| crystal | system | functional | remark | result |
|---|---|---|---|---|
| P-4m2 GaAlAs2 with 3.4×10²⁰ Te atoms/cm³ occupying 1.56% of the As positions | ordered alloy phase, periodic dopants in the neutral charge state, undoped r2SCAN lattice vectors, spin-orbit effects omitted | TASK on r2SCAN geometries | not checked against measurements | EF − EC (rigid-band approximation, undoped host at the same electron concentration) 0.369 eV; D(EF) for rigid bands of the pure host at matched electron density 2.9e+21 per eV per cm³ |
| α-Ga2O3 (R-3c) with a 6.25% Sn fraction on the Ga sublattice (2.6×10²¹ cm⁻³) | periodically doped with neutral impurities, r2SCAN cell parameters from before doping, excluding SOC | DFT-r2SCAN | not checked against measurements | Fermi level position above the CBM 1.704 eV |
| rutile GeO2 (P42/mnm) with H on 2.08% of the O sites (1.5×10²¹ cm⁻³) | periodic array of neutral dopants, at the undoped r2SCAN lattice, no spin-orbit coupling | LAK on r2SCAN geometries | not checked against measurements; the Fermi level is uncertain | Fermi level position above the CBM 0.814 eV |
| MgZnO2 (Pmc21) with Ga on 12.5% of the Mg sites (2.6×10²¹ cm⁻³) | ordered alloy, periodic array of neutral dopants, at the undoped r2SCAN lattice, no spin-orbit coupling | HSE06 on r2SCAN geometries | not checked against measurements | electron Fermi energy (EF − Ec) with the donors replaced by host atoms and their electrons compensated by jellium 1.692 eV |
| InGaZnO4 (R3m) with [Ge_Ga] = 4.9×10²⁰ cm⁻³ (4% of all Ga sites) | periodically doped crystal, Ga and Zn segregated by layer, neutral dopants, cell held at the pristine r2SCAN size and shape, no spin-orbit interaction | DFT-r2SCAN | not checked against measurements | Fermi level position above the CBM 0.789 eV |
| P63mc GaN containing 2.7×10²¹ cm⁻³ of Ti_Ga substitutional defects (6.25% of Ga sites) | neutral dopant array, unrelaxed cell (undoped r2SCAN lattice), site symmetry m, SOC off | TASK on r2SCAN geometries | not checked against measurements; another form is close in energy, and other methods may prefer it; the band is ill-defined, so it's taken as rigid; dopant states pin the Fermi level, so the carrier count is an estimate | Fermi level position above the CBM 0.462 eV |
| Sb-site-doped GaSb (F-43m) with 5.5×10²⁰ Se atoms per cm³ (3.12% of that sublattice) | periodic doping, neutral charge state, lattice vectors held at pristine r2SCAN+rVV10 values, SOC off | TASK on r2SCAN geometries | not checked against measurements; the sampled k-points may miss some valleys | electron Fermi energy (EF − Ec) with the donors replaced by host atoms and their electrons compensated by jellium 0.540 eV |
| P-site-doped GaP (F-43m) with 7.7×10²⁰ Te atoms per cm³ (3.12% of that sublattice) | periodically doped with neutral impurities, r2SCAN cell parameters from before doping, excluding SOC | DFT-r2SCAN | not checked against measurements; the sampled k-points may miss some valleys | electron Fermi energy (EF − Ec) with the donors replaced by host atoms and their electrons compensated by jellium 0.216 eV |
| silicon-doped α-Ga2O3, R-3c, with Si substituting for 1.56% of the Ga atoms (6.5×10²⁰ /cm³) | periodically doped with neutral impurities, r2SCAN cell parameters from before doping, excluding SOC | LAK on r2SCAN geometries | not checked against measurements | Fermi level position above the CBM 0.862 eV |
| P-site-doped GaP (F-43m) with 7.7×10²⁰ Se atoms per cm³ (3.12% of that sublattice) | periodically doped with neutral impurities, r2SCAN cell parameters from before doping, excluding SOC | DFT-r2SCAN | not checked against measurements; the sampled k-points may miss some valleys | Fermi level position above the CBM 0.224 eV |
| rhombohedral (R3m) InGaZnO4 in which 6.25% of the Zn is replaced by B ([B] = 7.7×10²⁰ cm⁻³) | crystalline, Ga and Zn in distinct layers, ordered neutral dopants, lattice constants fixed at pristine r2SCAN values, dopant site symmetry m, SOC neglected | DFT-r2SCAN | not checked against measurements; another form is close in energy, and other methods may prefer it | electron Fermi energy (EF − Ec) with the donors replaced by host atoms and their electrons compensated by jellium 1.003 eV |
| Te-site-doped ZnTe (F-43m) with 2.8×10²⁰ I atoms per cm³ (1.56% of that sublattice) | periodic doping, neutral charge state, lattice vectors held at pristine r2SCAN+rVV10 values, SOC off | LAK on r2SCAN geometries | not checked against measurements; the sampled k-points may miss some valleys | Fermi level position above the CBM 0.404 eV |
| substitutionally Nb-doped MgZnO2 (Pmc21, 6.25% of Mg sites, 1.3×10²¹ cm⁻³) | ordered alloy phase, periodic dopants in the neutral charge state, undoped r2SCAN lattice vectors, spin-orbit effects omitted | LAK on r2SCAN geometries | not checked against measurements | electron Fermi energy (EF − Ec) with the donors replaced by host atoms and their electrons compensated by jellium 1.086 eV |
| In2O3 (Ia-3) with H on 1.04% of the O sites (4.8×10²⁰ cm⁻³) | periodic array of neutral dopants, at the undoped r2SCAN lattice, no spin-orbit coupling | DFT-r2SCAN | not checked against measurements | EF − EC (rigid-band approximation, undoped host at the same electron concentration) 0.845 eV; D(EF) for rigid bands of the pure host at matched electron density 1.1e+21 per eV per cm³ |
| α-Ga2O3 (R-3c) with Cl on 4.17% of the O sites (2.6×10²¹ cm⁻³) | periodic array of neutral dopants, at the undoped r2SCAN lattice, no spin-orbit coupling | TASK on r2SCAN geometries | not checked against measurements | EF − EC (rigid-band approximation, undoped host at the same electron concentration) 1.726 eV; D(EF) for rigid bands of the pure host at matched electron density 3.1e+21 per eV per cm³ |